With MACE-MPA-0+D3(BJ) (machine-learned potential), we obtain for a neutral Ga vacancy in InGaTe2 (P-6m2) (32-atom cell, from the pure elements) a formation energy of 1.53 eV.

With r2SCAN, we obtain for neutral Ge_Si (site 1 of 2) in orthorhombic SnGeSi2O8 (#35) (24-atom simulation cell, with respect to the elemental phases) (remark: doubtful: it includes the strain energy of another functional's geometry) a formation energy of 2.96 eV.

Calculations on a CaBe2Ge2-type ThNi2P2(100) slab (10.2 Å thick layer) with r2SCAN yield a surface energy of 1.26 J/m².

Calculations on trigonal WMo3SeTe7 (#156) with r2SCAN+rVV10 yield a lattice constant a of 3.508 Å and a lattice constant c of 28.14 Å.

With PBE, we obtain for a Nb2AlC MAX phase(10-10) slab (13.5 Å thick layer) a mean distance to the nearest neighbour of 2.324 Å, a distance between the film's outermost nuclei of 12.16 Å and a shortest distance between two atoms of 2.117 Å.

With PBEsol, we obtain for Sb_Se in a sheet of HfSeTe (14.3% Sb doping) a height between the outermost atoms of 3.703 Å, a mean distance from the doped site to its 3 nearest neighbours of 2.816 Å and a change in area per atom of -0.311 %.

Calculations on orthorhombic Y2CN3Br (#65) with PBE yield a shear modulus (Hill average) of 29.02 GPa and a Young's modulus (Hill average) of 78.12 GPa.

With WC, we obtain for tetragonal ordered AlSb0.5As0.5 (#115) (remark: doubtful: it includes the strain energy of another functional's geometry) an energy of mixing from AlAs and AlSb in the F-43m structure of 32.90 meV/atom.